Crystal  Theory  Result
MgCl₂/WS₂ bilayer  HSE06 with r²SCAN's spin-orbit shift  calculated lower sheet's gap 2.04 eV; calculated upper sheet's gap 7.44 eV
LaOF (001) (P4/nmm) on top of BaTiO₃ (100) (P4mm)  r²SCAN+rVV10 with HSE06 band edges  valence offset (film less substrate) 0.803 eV; conduction offset (film less substrate) 3.91 eV